Compound & Method & Remark & Reaction energy with each species adsorbed separately [eV] \\
\hline
the reaction SiCl3I* → SiCl3* + I* on Si-terminated tetragonal MoSi2(112) & rev-vdW-DF2 & not checked against measurements & -1.58 \\